DFT results

tetragonal cesium pertechnetate(001), t_film = 13.9 Å
functional: SOGGA
theoretical smallest valence-to-conduction band gap at the same k-point: 3.891 eV